When LuOBr (R-3m) is calculated with r2SCAN+rVV10, the nearest neighbours (Lu–O) is 2.22 Å and the nearest neighbours (Lu–Br) is 2.87 Å.
When V2MnNiIr2Al2 (P-4m2) is calculated with r²SCAN, the nearest neighbours (Ir–Al) is 2.54 Å, the nearest neighbours (Ni–Al) is 2.54 Å, the nearest neighbours (V–Ir) is 2.55 Å and the nearest neighbours (V–Mn) is 2.55 Å.